HfN in Fm-3m, #225, suspended (100)-oriented film, 0.45 nm in thickness,, number of atomic layers: 2, T: 300 K, transport axis: [001] by r2SCAN meta-GGA (remark: not checked against measurements) → ballistic conductance per width (Fermi level shifted by -0.2 eV) 6.63 G₀/nm, ballistic conductance per width (Fermi level shifted by -0.1 eV) 7.14 G₀/nm, ballistic conductance per width (Fermi level shifted by +0.1 eV) 6.89 G₀/nm, ballistic conductance per width (Fermi level shifted by +0.2 eV) 6.82 G₀/nm
Ru2Al3 in I4/mmm, #139, suspended (101)-oriented film, 0.66 nm in thickness,, [1-1-1] transport at 300 K, 11-atomic-layer slab with two Al-terminated surfaces, each cleaved 0.58 Å above the underlying Al layer by r2SCAN meta-GGA (remark: not checked against measurements) → ballistic conductance per width 3.28 G₀/nm, ballistic conductance per cross-sectional area 0.384 ×10¹⁵ S/m², ratio to the bulk's ballistic conductance per area 1.17, ratio to the bulk's conductivity (at the same constant relaxation time) 1.10
Ta2Si in I4/mcm, free-standing 1.17 nm thick (101) film, 18 atomic layers, both faces Ta-terminated and cut 0.34 Å above the next Si layer, 300 K, current along [010] by PBEsol + non-self-consistent spin-orbit coupling on rescaled r2SCAN geometries (remark: not checked against measurements) → ballistic conductance per width (Fermi level shifted by -0.2 eV) 3.87 G₀/nm, ballistic conductance per width (Fermi level shifted by -0.1 eV) 3.45 G₀/nm, ballistic conductance per width (Fermi level shifted by +0.1 eV) 3.57 G₀/nm, ballistic conductance per width (Fermi level shifted by +0.2 eV) 3.82 G₀/nm
PtAl in P213, free-standing 0.73 nm thick (100) film, 6 atomic layers, both faces Al/Pt-terminated and cut 0.92 Å above the next Al/Pt layer, with 4.2 F atoms/nm² adsorbed in an ordered layer on the top face, 300 K, current along the less conductive in-plane <100> axis by PBEsol + non-self-consistent spin-orbit coupling on rescaled r2SCAN geometries (remark: not checked against measurements) → ballistic conductance per width 3.32 G₀/nm, ballistic conductance per cross-sectional area 0.352 ×10¹⁵ S/m², ratio to the bulk's ballistic conductance per area 1.78, ratio to the bulk's conductivity (at the same constant relaxation time) 1.78, ratio to the clean film's ballistic conductance (along the same crystal direction) 0.788
Ti in P63/mmc, #194, suspended (0001)-oriented film, 1.16 nm in thickness,, number of atomic layers: 5, T: 300 K, transport axis: [11-20] by r2SCAN meta-GGA (remark: not checked against measurements; magnetic here, unlike the bulk, perhaps spuriously; functionals differ widely on its moments) → ballistic conductance per width 7.61 G₀/nm, ballistic conductance per cross-sectional area 0.509 ×10¹⁵ S/m², ratio to the bulk's ballistic conductance per area 0.831, ratio to the bulk's conductivity (at the same constant relaxation time) 0.739, share of the ballistic conductance in the better-conducting spin channel 50 %
Pd2Si in P-62m, #189, suspended (0001)-oriented film, 1.25 nm in thickness,, atomic layers: 7, termination: Pd/Si on both faces, cut 1.75 Å above the next Pd/Si layer, temperature: 300 K, transport direction: [1-100] by PBEsol + non-self-consistent spin-orbit coupling on rescaled r2SCAN geometries (remark: not checked against measurements) → ballistic conductance per width 4.08 G₀/nm, ballistic conductance per cross-sectional area 0.256 ×10¹⁵ S/m², ratio to the bulk's ballistic conductance per area 0.746, ratio to the bulk's conductivity (at the same constant relaxation time) 0.864
WC in P-6m2, free-standing 0.71 nm thick (0001) film, 5 atomic layers, both faces W-terminated, with 6.8 O atoms/nm² adsorbed in an ordered layer on the top face, 300 K, current along [11-20] by r2SCAN meta-GGA (remark: not checked against measurements) → ballistic conductance per width 3.91 G₀/nm, ballistic conductance per cross-sectional area 0.427 ×10¹⁵ S/m², ratio to the bulk's ballistic conductance per area 1.61, ratio to the bulk's conductivity (at the same constant relaxation time) 1.52, ratio to the clean film's ballistic conductance (along the same crystal direction) 0.825
Os2Al3 in I4/mmm, #139, suspended (001)-oriented film, 1.42 nm in thickness,, atomic layers: 10, termination: Al on Os (both faces), unrelaxed first interlayer spacing: 1.26 Å, temperature: 300 K, current direction: [110] by RPBE on rescaled r2SCAN geometries (remark: not checked against measurements) → ballistic conductance per width 9.24 G₀/nm, ballistic conductance per cross-sectional area 0.500 ×10¹⁵ S/m², ratio to the bulk's ballistic conductance per area 0.896, ratio to the bulk's conductivity (at the same constant relaxation time) 1.10
HfSi2 in Cmcm, free-standing 0.83 nm thick (110) film, 14 atomic layers, both faces Si-terminated and cut 0.38 Å above the next Si layer, 300 K, current along [1-10] by PBEsol + non-self-consistent spin-orbit coupling on rescaled r2SCAN geometries (remark: not checked against measurements) → ballistic conductance per width (Fermi level shifted by -0.2 eV) 3.56 G₀/nm, ballistic conductance per width (Fermi level shifted by -0.1 eV) 3.44 G₀/nm, ballistic conductance per width (Fermi level shifted by +0.1 eV) 1.99 G₀/nm, ballistic conductance per width (Fermi level shifted by +0.2 eV) 2.39 G₀/nm
Pd2Al3 in P-3m1, #164, suspended (10-10)-oriented film, 0.44 nm in thickness,, 4 atomic layers, Al-terminated on both sides, T = 300 K, transport along [0001] by r2SCAN meta-GGA (remark: not checked against measurements; very sensitive to the Fermi level) → ballistic conductance per width (Fermi level shifted by -0.2 eV) 0.928 G₀/nm, ballistic conductance per width (Fermi level shifted by -0.1 eV) 0.698 G₀/nm, ballistic conductance per width (Fermi level shifted by +0.1 eV) 1.63 G₀/nm, ballistic conductance per width (Fermi level shifted by +0.2 eV) 1.78 G₀/nm
Cu2Al3 in P-3m1, free-standing 0.5 nm thick (0001) film, 5 atomic layers, both faces Al-terminated and cut 0.95 Å above the next Cu layer, 300 K, current along [1-100] by PBEsol on rescaled r2SCAN geometries (remark: not checked against measurements) → ballistic conductance per width (Fermi level shifted by -0.2 eV) 7.53 G₀/nm, ballistic conductance per width (Fermi level shifted by -0.1 eV) 7.52 G₀/nm, ballistic conductance per width (Fermi level shifted by +0.1 eV) 6.48 G₀/nm, ballistic conductance per width (Fermi level shifted by +0.2 eV) 5.82 G₀/nm
TiSi2 in Fddd, free-standing 1.24 nm thick (111) film, with a the shortest axis and c the longest, 20 atomic layers, both faces Si-terminated and cut 0.28 Å above the next Si layer, with 4.4 F atoms/nm² adsorbed in an ordered layer on the top face, 300 K, current along [10-1] by PBEsol on rescaled r2SCAN geometries (remark: not checked against measurements) → ballistic conductance per width 5.85 G₀/nm, ballistic conductance per cross-sectional area 0.367 ×10¹⁵ S/m², ratio to the bulk's ballistic conductance per area 0.627, ratio to the bulk's conductivity (at the same constant relaxation time) 0.308
TaP in I41md, free-standing 0.57 nm thick (001) film, 4 atomic layers, unlike faces with the top one Ta-terminated, with 9 Cl atoms/nm² adsorbed in an ordered layer on the top face, 300 K, current along the less conductive in-plane <100> axis by r2SCAN meta-GGA (remark: not checked against measurements) → ballistic conductance per width 2.75 G₀/nm, ballistic conductance per cross-sectional area 0.373 ×10¹⁵ S/m², ratio to the bulk's ballistic conductance per area 7.31, ratio to the bulk's conductivity (at the same constant relaxation time) 3.88
Al3Ti in I4/mmm, #139, suspended (112)-oriented film, 2.97 nm in thickness,, D0₂₂ structure, 13 atomic layers, 300 K, current along [1-10] by RPBE on rescaled r2SCAN geometries (remark: not checked against measurements; functionals differ widely on its moments) → ballistic conductance per width (Fermi level shifted by -0.2 eV) 13.9 G₀/nm, ballistic conductance per width (Fermi level shifted by -0.1 eV) 12.4 G₀/nm, ballistic conductance per width (Fermi level shifted by +0.1 eV) 11.1 G₀/nm, ballistic conductance per width (Fermi level shifted by +0.2 eV) 11.2 G₀/nm
CoSi in P213, free-standing 0.62 nm thick (110) film, 12 atomic layers, both faces Si-terminated and cut 0.58 Å above the next Co/Si layer, with 3.7 N atoms/nm² adsorbed in an ordered layer on the top face, 300 K, current along [001] by RPBE on rescaled r2SCAN geometries (remark: not checked against measurements; functionals differ widely on its moments) → ballistic conductance per width 1.88 G₀/nm, ballistic conductance per cross-sectional area 0.231 ×10¹⁵ S/m², ratio to the bulk's ballistic conductance per area 3.06, ratio to the bulk's conductivity (at the same constant relaxation time) 2.69, share of the ballistic conductance in the majority spin channel 49 %, ratio to the clean film's ballistic conductance (along the same crystal direction) 0.647
Rh in Fm-3m, #225, suspended (111)-oriented film, 3.95 nm in thickness,, number of atomic layers: 18, T: 300 K, transport axis: [10-1] by PBEsol on rescaled r2SCAN geometries (remark: not checked against measurements; functionals differ widely on its moments) → ballistic conductance per width (Fermi level shifted by -0.2 eV) 97.9 G₀/nm, ballistic conductance per width (Fermi level shifted by -0.1 eV) 95.4 G₀/nm, ballistic conductance per width (Fermi level shifted by +0.1 eV) 95.6 G₀/nm, ballistic conductance per width (Fermi level shifted by +0.2 eV) 95.3 G₀/nm